DFT results

Formula & Symmetry & Case & Method & Remark & Formation enthalpy [eV] \\
\hline
Pt$_2$GeSi$_2$ & P$\bar{1}$ & neutral platinum monovacancy ($\mathrm{V_{Pt}}$) (9-fold site), vs. pure elements, 30 atoms/cell & optB88-vdW & doubtful: it includes the strain energy of another functional's geometry & 1.9 \\
CaMgF4 & C2/c & neutral Mg vacancy, 24-atom cell, from the pure elements & r2SCAN meta-GGA & - & 13.4 \\
Hg$_3$Zn$_2$SeTe$_4$ & Imm2 & neutral zinc monovacancy ($\mathrm{V_{Zn}}$) (next to 4 Te), vs. pure elements, 30 atoms/cell & HSE06 hybrid DFT & doubtful: it includes the strain energy of another functional's geometry & 3.0 \\
TiV$_2$WSi$_8$ & P2 & neutral vanadium monovacancy ($\mathrm{v_{V}}$) (10-fold site), vs. pure elements, 36 atoms/cell & HSE06 hybrid DFT & doubtful: it includes the strain energy of another functional's geometry & 3.5 \\
Rh3Sn7 & Im-3m & neutral Sn vacancy (4-fold site), 40-atom cell, Rh-rich & r²SCAN+D3(BJ)-ATM & doubtful & 0.2 \\
La$_2$TiIr$_4$Ge$_3$ & P$\bar{4}$m2 & neutral iridium self-interstitial ($\mathrm{Ir_{i}}$), vs. pure elements, 30 atoms/cell & r2SCAN meta-GGA & - & 2.2 \\
Hf$_2$TaNb$_3$C$_6$ & P$\bar{3}$m1 & neutral tantalum-on-hafnium antisite ($\mathrm{Ta_{Hf}}$), vs. pure elements, 36 atoms/cell & HSE06 hybrid DFT & doubtful: it includes the strain energy of another functional's geometry & 0.9 \\
ScAlN2 & Pm & neutral Al vacancy (site 3 of 4), 32-atom cell, from the pure elements & PET-OMat-S (machine-learned potential) & doubtful: the cell, or its vacuum, may be too small for this result & 8.0 \\
MgYAg6 & C2/m & neutral Ag vacancy (next to 8 Ag, 1 Mg and 3 Y), 32-atom cell, from the pure elements & r²SCAN+SOC & doubtful: it includes the strain energy of another functional's geometry & 0.8 \\
Ca$_2$Ir$_3$ZnGa$_4$ & P$\bar{4}$m2 & neutral gallium-on-iridium antisite ($\mathrm{Ga_{Ir}}$) (4-fold site), vs. pure elements, 30 atoms/cell & DFT (PBEsol) & - & 0.1 \\
ZnGa$_3$Al$_{12}$ & P4/mmm & neutral aluminum monovacancy ($\mathrm{V_{Al}}$) (site 4 of 5), vs. pure elements, 32 atoms/cell & SOGGA & doubtful: it includes the strain energy of another functional's geometry & 0.5 \\
CaMn$_2$NAs & Cmcm & neutral arsenic-on-nitrogen antisite ($\mathrm{As_{N}}$), vs. pure elements, 30 atoms/cell & r²SCAN+rVV10 & doubtful: it includes the strain energy of another functional's geometry & 1.3 \\
Mg$_2$AlBiO$_6$ & R3 & neutral magnesium monovacancy ($\mathrm{V_{Mg}}$) (site 2 of 2), vs. pure elements, 40 atoms/cell & DFT (PBEsol) & - & 8.8 \\
CaF$_2$ & P$\bar{6}$2m & neutral calcium monovacancy ($\mathrm{V_{Ca}}$) (site 1 of 2), 27-atom cell, F-rich growth conditions & DFT (PBEsol) & - & 2.1 \\
Si7C2Ge5 & C2 & neutral C vacancy, 56-atom cell, from the pure elements & r²SCAN+SOC & doubtful: it includes the strain energy of another functional's geometry & 2.3 \\
TmAl2 & Fd-3m & neutral Tm vacancy, 24-atom cell, Al-rich & DFT (PBEsol) & - & 1.1 \\
B$_6$P$_5$Sb & Cm & neutral antimony-on-phosphorus antisite ($\mathrm{Sb_{P}}$) (site 4 of 5), vs. pure elements, 48 atoms/cell & DFT (PBEsol) & doubtful: the cell isn't fully relaxed & 2.2 \\
Ga$_5$N$_4$As & R3m & neutral nitrogen monovacancy ($\mathrm{V_{N}}$) (site 4 of 4), vs. pure elements, 30 atoms/cell & HSE06 hybrid DFT & doubtful: it includes the strain energy of another functional's geometry & 1.7 \\
Pt2PdSi4 & R-3m & neutral N interstitial, 28-atom cell, from the pure elements & r²SCAN+rVV10+SOC & doubtful: it includes the strain energy of another functional's geometry & 0.7 \\
HfRh$_2$Al$_5$ & I4/mmm & neutral rhodium monovacancy ($\mathrm{V_{Rh}}$), vs. pure elements, 40 atoms/cell & r2SCAN meta-GGA & - & 2.2 \\
Ba$_3$CaTe$_4$ & P2/c & neutral barium self-interstitial ($\mathrm{Ba_{i}}$), vs. pure elements, 32 atoms/cell & SOGGA11 & doubtful: it includes the strain energy of another functional's geometry & 1.3 \\
TaZnAl$_2$ & P4/mmm & neutral tantalum monovacancy ($\mathrm{V_{Ta}}$), vs. pure elements, 32 atoms/cell & DFT-LDA & doubtful: it includes the strain energy of another functional's geometry & -0.1 \\
La$_2$RuN$_3$ & Immm & neutral nitrogen monovacancy ($\mathrm{V_{N}}$) (next to 2 Ru), vs. pure elements, 30 atoms/cell & r²SCAN+SOC & doubtful: it includes the strain energy of another functional's geometry & 1.4 \\
MnAu$_7$ & I4/mmm & neutral gold monovacancy ($\mathrm{V_{Au}}$) (site 2 of 3), 32-atom cell, Au-rich growth conditions & PET-OMat-S (machine-learned potential) & - & 0.5 \\